| compound | space group | system | functional | result |
|---|---|---|---|---|
| Mg3Hg2ZnS6 | P3m1 | on the lattice of Cd3Hg2ZnS6 | DFT-HSE06 | average distance from each atom to its closest neighbor 2.503 Å; mean Mg-site bond distance (CN = 4) 2.508 Å |
| rhombohedral Ga5PAs2Sb2 | #160 | lattice parameters set to In5PAs2Sb2 values | DFT-r2SCAN | average distance from each atom to its closest neighbor 2.633 Å; mean Ga-site bond distance (CN = 4) 2.708 Å |
| orthorhombic HfZrB4 | #51 | m/n superlattice, m = 2, n = 2 | DFT-r2SCAN | average distance from Hf to its 12 nearest neighbors 2.527 Å |
| hexagonal BaCuGe | #194 | - | DFT-HSE06 | theoretical electronic band gap 0.00 eV |